| Compound | Space group | Method | Result |
|---|---|---|---|
| ordered CuGa0.5Al0.5O2 | Pnnm | PET-OMAD-S (machine-learned potential) | lowest optical phonon at the zone centre (negative if imaginary) 55.27 cm⁻¹; mean lattice thermal conductivity at 300 K 14.47 W/(m K); mean lattice thermal conductivity at 300 K with a single isotope of each element 14.64 W/(m K) |
| ordered Cs0.25Rb0.25Li0.5Br0.25Cl0.75 | Cm | HSE06 | lowest optical phonon at the zone centre (negative if imaginary) 33.09 cm⁻¹ |